First-principles data

r2SCAN run on a-In–Ga–Zn–O with cation ratio In:Ga:Zn = 10:1:1, O atom (neighbours Ga at 1.81 Å (which has 4 O), In at 2.18 Å (7 O), In at 2.21 Å (6 O), In at 2.63 Å (5 O); 2.59 Å from the defect) at interstitial H (charge -1; as H on metal; nearest metals In at 1.9 Å, In at 2.0 Å, Ga at 2.8 Å, Ga at 3.0 Å and In at 3.1 Å) (remark: such values missed their lab check; a learned potential made the glass; usually not the lowest form at this charge) finished: quadrupole coupling C_Q of ¹⁷O = 3.48 MHz, field-gradient asymmetry η = 0.45
r2SCAN run on a-In–Ga–Zn–O with cation ratio In:Ga:Zn = 1:2:1, O atom (bonded to 3 Ga; 3.10 Å from the defect) at an O vacancy holding one H (charge -1; as H on metal; the missing O was bonded to 1 In, 1 Ga and 1 Zn; nearest metals Ga at 1.7 Å, In at 2.1 Å, Zn at 2.5 Å, Ga at 2.9 Å and Ga at 3.1 Å) (remark: such values missed their lab check; a learned potential made the glass; it may ionize in a larger cell; metals trap two of the electrons, and in HSE06 such forms are almost never as stable as charge +1) finished: quadrupole coupling C_Q of ¹⁷O = 4.47 MHz, field-gradient asymmetry η = 0.38
PBEsol run on Si(100)-(2×1), with one H on each dimer atom, band of the wag of CH2 bonded to C and N (mixed with the umbrella of CH3 bonded to C; 3 modes per cell) at the reacting site after the step Si-H* + Hf(NEtMe)4 → Si-Hf(NEtMe)3* + HNEtMe, 1.2 nm² cell (remark: not checked against measurements; the product may have lower forms; rough, from few k-points) finished: infrared intensity (per cell, summed over both in-plane directions) = 55 km/mol
r2SCAN run on I2 basal stacking fault on (0001) in an hcp Ru0.917Mo0.083 random solid solution, without solute segregation (remark: this method missed its lab check) finished: fault energy = 629 mJ/m²
r2SCAN+rVV10 run on bare Cu(111), reaction Ta(NMe2)5 → Ta(NMe2)4* + NMe2* (Ta(NMe2)5 = pentakis(dimethylamido)tantalum) at a full inhibitor layer of acetylacetone (enol) (bound by Hacac → C5H7O2* + ½ H2; 2.7 per nm²), less one molecule per cell,, 1.48 nm² cell (remark: not checked against measurements; an unconfirmed saddle; the inhibitors move aside, over an unknown barrier) finished: transition-state energy (relative to the separated reactants) = 0.73 eV, activation barrier (from the adsorbed state) = 1.77 eV, shift of the transition-state energy by the inhibitor (inhibited less uninhibited surface, each at its best site) = 0.82 eV
DD-r2SCAN run on wurtzite GaN, N self-interstitial, overall spin moment 2 μB when the defect charge is +1, 1 μB when it is 0 (remark: such barriers missed their lab check, and real ones can be far lower) finished: classical capture barrier from the configuration-coordinate curves (electron capture at charge +1) = 0.12 eV, Marcus capture barrier (electron capture at charge +1) = 0.05 eV, Marcus capture barrier (hole capture at charge 0) = 0.44 eV
r2SCAN with semicore states run on low-density amorphous InGaZnO4 (4.75 g/cm³), Zn atom (bonded to 5 O at 1.94 to 2.18 Å), pristine structure from quench run 3 (remark: such values missed their lab check; a learned potential made the glass; the sign means little, as η is near 1) finished: quadrupole coupling C_Q of ⁶⁷Zn = 8.8 MHz
r2SCAN run on additional B atom in a-Ta2N, in one cell, at the highest saddle of the easiest endless path, with nearby atoms N 2.13, Ta 2.15, Ta 2.19, Ta 2.26, Ta 2.31, Ta 2.63 Å away (remark: a learned potential made the glass) finished: imaginary vibrational frequency of B in the fixed host (lowest of three modes) = 234 cm⁻¹, vibrational frequency of B in the fixed host (middle of three modes) = 598 cm⁻¹, vibrational frequency of B in the fixed host (highest of three modes) = 739 cm⁻¹
r2SCAN+SOC + Boltzmann transport with a constant mean free path run on triclinic IrTe2, r2SCAN-relaxed structure, a < b < c (remark: the same calculation in r2SCAN missed its lab check; without dispersion, so weakly bound layers or chains may lie too far apart; the mean Hall coefficient's sign depends on the scattering that is assumed; so anisotropic that a polycrystal's value can lie far from the mean) finished: ordinary weak-field Hall coefficient at 295 K (negative if electron-like) (averaged over directions) = 4.30 ×10⁻¹⁰ m³/C
PBEsol ΔSCF on r2SCAN geometries run on 4H-SiC in P63mc, Ta on Si's site, 4H polytype, charge +1, on the Si site with 4 C at 1.88 to 1.89 Å, atom: C with 3 Si at 1.88 to 1.89 Å and 1 Ta at 2.02 Å, 2.0 Å from the defect (remark: such values missed their lab check) finished: core-level C 1s binding-energy shift (relative to the same site in the perfect crystal) = 0.29 eV, core-level C 1s binding-energy shift (relative to the mean over C's sites in the perfect crystal) = 0.27 eV
transition-state theory on PBE0-D3(BJ)//ωB97M-V run on gas-phase reaction Ir(thd)(cod) + H2 → IrH(cod) + Hthd, cod: 1,5-cyclooctadiene, thd: 2,2,6,6-tetramethyl-3,5-heptanedionato (remark: not checked against measurements; the saddle lies below the separated products; oxidative addition wasn't searched) finished: log10 of the rate per molecule in s⁻¹ under 100 Pa of the co-reactant (200 °C) = -8.3, log10 of the rate per molecule in s⁻¹ under 100 Pa of the co-reactant (300 °C) = -4.8, log10 of the rate per molecule in s⁻¹ under 100 Pa of the co-reactant (400 °C) = -3.3
r2SCAN run on B2 RhAl in #221 (remark: not checked against measurements) finished: share of the projected density of states at the Fermi level (Rh s orbitals) = 3 %, share of the projected density of states at the Fermi level (Rh p orbitals) = 3 %, share of the projected density of states at the Fermi level (Rh d orbitals) = 65 %, share of the projected density of states at the Fermi level (Al s orbitals) = 1 %, share of the projected density of states at the Fermi level (Al p orbitals) = 28 %
optB88-vdW//rev-vdW-DF2 run on Ni(tmeda) adsorbed on Ni-terminated δ-Ni2Si(100) (axes b < a < c), tmeda: tetramethylethylenediamine (remark: the same calculation in rev-vdW-DF2 missed its lab check) finished: formation energy (against Ni(s), CH4(g), NH3(g) and H2(g)) = 3.12 eV
rev-vdW-DF2 run on the reaction SiH4* → SiH3* + H* on Rh(111) precovered with 1.9 acac per nm², 1.57 nm² cell, acac: acetylacetonate (remark: this method missed its lab check on clean surfaces' barriers; any barrier to entering the layer is left out; the saddle is mainly another motion than the bond's breaking) finished: energy of the transition state relative to the gas-phase reactant = -0.38 eV
transition-state theory on optB88-vdW//r2SCAN+rVV10 run on a-SiO2 with an OH site density of 4.1 sites/nm², Hf(NO3)4 adsorbed on a full inhibitor layer of (dimethylamino)trimethylsilane (bound by SiMe3(NMe2) + H* → SiC3H9* + C2H7N; 2.8 per nm²), 1.45 nm² periodic slab model (remark: not checked against measurements; one patch of a glass that a learned potential made; the slab has a lower form; with estimated vibrations) finished: Arrhenius activation energy of molecular desorption (250 °C) = 0.81 eV, log10 of the rate constant of molecular desorption in s⁻¹ (150 °C) = 7.9, log10 of the rate constant of molecular desorption in s⁻¹ (250 °C) = 9.8, log10 of the rate constant of molecular desorption in s⁻¹ (350 °C) = 11.1
r2SCAN run on melt-quenched TaN interlayer about 5 Å thick between bcc Mo(110) electrodes, lowest-energy structure of 3 small-cell samples, stack written from bottom to top, close-packed directions parallel (remark: this method missed its lab check; a learned potential made the glass; the film has reacted with the leads; it has moments that may be an artifact) finished: rigid work of separation (at the weakest rigid cut) = 5.84 J/m², relaxed work of separation (at the weakest rigid cut) = 4.58 J/m², rigid work of separation (between the lower Mo and the TaN) = 6.41 J/m², rigid work of separation (between the TaN and the upper Mo) = 5.84 J/m²
HSE06-D3(BJ)//r2SCAN+rVV10 with a CCSD(T) cluster correction run on β-Si3N4(0001) (NH2: 6.0/nm², NH: 6.0/nm²), reaction N-SiH2I* + NH2 → N-SiH2(NH2)* + I (ligand's substitution by a radical; following N-H* + SiH2I2 → N-SiH2I* + HI; the grafted Si is bonded to one NH of the surface), computational cell spanning 1.50 nm^2 (remark: not checked against measurements) finished: adsorption energy before reaction (negative if bound) = -0.10 eV, reaction energy (from the separated reactants to the separated products) = -1.01 eV
PBE0-D3(BJ) run on gas-phase reaction Sn(NEt2)2 → Sn(NEt2) + NEt2 finished: Sn-N distance to the leaving ligand in the reactant = 2.047 Å, total Wiberg-Mayer bond order to the leaving ligand = 0.98, relaxed force constant of the bond that breaks = 264 N/m, Bader charge on the leaving ligand in the reactant = -0.54 e, electronic dissociation energy to unrelaxed fragments = 262 kJ/mol
r2SCAN ΔSCF on r2SCAN+rVV10 geometries run on gaseous bis(acetylacetonato)tin (Sn(acac)2), O atom (bonded to C and Sn; one of 4 alike), isolated molecular species finished: core-level O 1s binding energy (from the vacuum level, calibrated to one measured line) = 536.69 eV, core-level O 1s binding-energy shift (relative to O bonded to 2 H in gaseous H2O) = -3.21 eV, initial-state part of the O 1s shift (relative to O bonded to 2 H in gaseous H2O) = -0.46 eV, final-state (screening) part of the O 1s shift (relative to O bonded to 2 H in gaseous H2O) = -2.75 eV
binary-encounter-Bethe (BEB) theory on Hartree-Fock orbitals with an ωB97M-V threshold run on gaseous MoCl3, name: molybdenum trichloride (remark: not checked against measurements; Hartree-Fock's electronic state may differ from DFT's) finished: peak total electron-impact ionization cross section = 13.3 Å², electron energy at the peak of the ionization cross section = 72 eV
LAK on r2SCAN geometries run on indium zinc oxide (amorphous, 1 In per 1 Zn), Zn atom (neighbours O at 1.92, 1.94, 2.06 and 2.24 Å; nearest metal Zn at 3.12 Å; 1.92 Å from the defect) at an O vacancy (charge +2; the missing O was bonded to 1 In and 3 Zn; nearest metals Zn at 1.9 Å, In at 2.1 Å, Zn at 2.2 Å, Zn at 3.1 Å and Zn at 3.2 Å) (remark: such values missed their lab check; a learned potential made the glass) finished: quadrupole coupling C_Q of ⁶⁷Zn = 52.1 MHz, field-gradient asymmetry η = 0.47
ωB97X-D3(BJ) run on gaseous AsH(CF3)⁻, singlet, anion of: hydrido(trifluoromethyl)arsenic finished: zero-point energy = 0.550 eV, lowest harmonic wavenumber = 186 cm-1, highest harmonic wavenumber = 2168 cm-1
ωB97M-V//ωB97X-D3(BJ) run on gas-phase ion-pair formation e⁻ + SeEtCl → SeCl⁻ + C2H5⁺ + e⁻ (remark: not checked against measurements) finished: thermochemical threshold energy at 0 K = 8.17 eV
r2SCAN run on PdSi in #62, substitutional N (N_Pd) in the off-centre configuration finished: relaxation volume (192-site supercell) = -1.1 Å³, distance from the defect atom to the nearest Si atom = 1.73 Å, displacement of the N defect atom from the center of its site = 1.33 Å, Bader charge of the N defect atom = -2.36 e